r2SCAN meta-GGA predicts that RuCaSr2S6 [I4/m] has a lowest zone-centre optic mode frequency (negative when imaginary) of -62.23 1/cm.
GFN1-xTB (tight binding) gives Ge5Si3 [Cm] (+2% biaxial strain in the (010) plane) a lowest zone-centre optic mode frequency (negative when imaginary) of 62.11 1/cm.
MACE-MPA-0 (machine-learned potential) gives MoSi [P213] (on the lattice of VSi) a lowest zone-centre optic mode frequency (negative when imaginary) of 126.0 1/cm.
MACE-MPA-0 (machine-learned potential) predicts that NaAgSe [Cmme] (remark: doubtful: it relaxed to a cell whose proportions differ from the given one's by over 8%) has a lowest zone-centre optic mode frequency (negative when imaginary) of 44.38 1/cm.
DFT (PBEsol) gives Be2KBO3F2 [R32] (-1.5% biaxial strain in the (10-10) plane) a lowest zone-centre optic mode frequency (negative when imaginary) of 72.65 1/cm, a mean electronic dielectric constant ε∞ of 2.241 and a n∞ (orientational average) of 1.497. Experiment gives unstrained Be2KBO3F2 (R32) a refractive index of 1.487 (at 400 nm, in the basal plane).
HSE12s predicts that W6PtAl [Pm-3] has a lowest zone-centre optic mode frequency (negative when imaginary) of 110.9 1/cm.
r2SCAN meta-GGA gives FeInCaF6 [P312] a lowest zone-centre optic mode frequency (negative when imaginary) of 47.22 1/cm.
r2SCAN meta-GGA gives NaLiSrBr4 [Cm] a lowest zone-centre optic mode frequency (negative when imaginary) of 33.40 1/cm.
DFT (PBEsol) gives NiNb [P4/mmm] (on the lattice of VNi) a lowest zone-centre optic mode frequency (negative when imaginary) of 238.5 1/cm.
PET-OMAD-S (machine-learned potential) gives Mo2NbHfC4 [Pmm2] a lowest zone-centre optic mode frequency (negative when imaginary) of -129.3 1/cm.
PET-OMAD-S (machine-learned potential) predicts that InScMg2 [P4/mmm] has a lowest zone-centre optic mode frequency (negative when imaginary) of 134.5 1/cm.
DFT (PBEsol) predicts that HgZn4Se3Te2 [R3m] has a lowest zone-centre optic mode frequency (negative when imaginary) of 18.77 1/cm.
GFN1-xTB (tight binding) predicts that InPd7 [I4/mmm] (+3% uniaxial strain along [100]) has a lowest zone-centre optic mode frequency (negative when imaginary) of 71.04 1/cm.
r2SCAN meta-GGA predicts that zinc-blende MgSe [F-43m] (-1.2% biaxial strain in the (001) plane) has a lowest zone-centre optic mode frequency (negative when imaginary) of 275.1 1/cm, an average lattice thermal conductivity at 300 K of 26.73 W/mK, a lattice thermal conductivity perpendicular to the c axis at 300 K of 26.56 W/mK, a lattice thermal conductivity κL along c at 300 K of 27.06 W/mK and an average lattice thermal conductivity of the isotopically pure crystal at 300 K of 29.54 W/mK.
Stillinger-Weber (force field) gives ZnHg5Se2Te4 [P3m1] a lowest zone-centre optic mode frequency (negative when imaginary) of 19.06 1/cm.
PET-MAD-S 1.6 (machine-learned potential) gives Cu2CsF3 [Immm] (remark: doubtful: it relaxed to a cell whose proportions differ from the given one's by over 8%) a lowest zone-centre optic mode frequency (negative when imaginary) of -53.74 1/cm.
r2SCAN meta-GGA predicts that LaHS2 [P21/m] (-3% uniaxial strain along [100], other dimensions held) has a lowest zone-centre optic mode frequency (negative when imaginary) of 69.85 1/cm.
PET-OMat-S (machine-learned potential) predicts that Ni4AlSb [F-43m] has a lowest zone-centre optic mode frequency (negative when imaginary) of -108.0 1/cm.
DFT (PBEsol) predicts that Al2RhNb [P4/mmm] has a lowest zone-centre optic mode frequency (negative when imaginary) of 143.0 1/cm, a phonon resistivity ρph perpendicular to c at T = 300 K of 10.81 uOhm cm, a 300 K lattice-scattering resistivity along c of 15.96 uOhm cm, an electron-phonon coupling strength λ of 0.251 and an electron MFP at 300 K of 13.04 nm.
DFT (PBEsol) gives AlLuO3 [P21/m] a lowest zone-centre optic mode frequency (negative when imaginary) of 79.04 1/cm.
HISS gives ZnMgSr2 [P4/mmm] a lowest zone-centre optic mode frequency (negative when imaginary) of 75.96 1/cm.
r2SCAN+D4 predicts that SrP2O6 [P-31m] has a lowest zone-centre optic mode frequency (negative when imaginary) of 136.8 1/cm, a mean electronic dielectric constant ε∞ of 2.989, a n∞ (orientational average) of 1.729 and a refractive index difference ne − no of -0.051. As measured, SrP2O6 (amorphous) has a refractive index of 1.5614 (at 546 nm, metaphosphate glass).
PET-OMat-S (machine-learned potential) predicts that Al2NP [P3m1] has a lowest zone-centre optic mode frequency (negative when imaginary) of 150.2 1/cm.
PET-OMAD-S+D3(BJ) (machine-learned potential) predicts that Ga2PSb [R3m] has a lowest zone-centre optic mode frequency (negative when imaginary) of 34.27 1/cm.
r2SCAN meta-GGA predicts that Zn2Hg2Se3Te [Cm] has a lowest zone-centre optic mode frequency (negative when imaginary) of 20.15 1/cm.
r2SCAN+D4 gives Cd2NaRbP2 [P4mm] a lowest zone-centre optic mode frequency (negative when imaginary) of 71.25 1/cm.
r2SCAN meta-GGA predicts that CsGeO6I [P312] (on the lattice of RbGeO6I) has a lowest zone-centre optic mode frequency (negative when imaginary) of 75.08 1/cm, a mean electronic dielectric constant ε∞ of 3.033, a n∞ (orientational average) of 1.742 and a refractive index difference ne − no of -0.171.
DFT (PBEsol) predicts that α-V2O5 [Pmmn] has a lowest zone-centre optic mode frequency (negative when imaginary) of 63.02 1/cm, a mean electronic dielectric constant ε∞ of 5.456 and a n∞ (orientational average) of 2.336. As measured, V2O5 (Pmmn) has an electronic permittivity of 4 and a refractive index of 2.42.
MACE-MPA-0+D3(BJ) (machine-learned potential) gives N2S3O [Cc] (at 4 GPa) (remark: doubtful: it relaxed to a cell whose proportions differ from the given one's by over 8%) a lowest zone-centre optic mode frequency (negative when imaginary) of 15.93 1/cm.
DFT (PBEsol) predicts that TiMo3Si2C6 [P3m1] (+1.5% uniaxial strain along [0001]) has a lowest zone-centre optic mode frequency (negative when imaginary) of 43.41 1/cm.
DFT (PBEsol) predicts that Ga2ZnLa [R-3m] has a lowest zone-centre optic mode frequency (negative when imaginary) of 78.57 1/cm.
HSE06 hybrid DFT predicts that ZnRb2GeTe4 [I-42m] has a lowest zone-centre optic mode frequency (negative when imaginary) of 43.27 1/cm.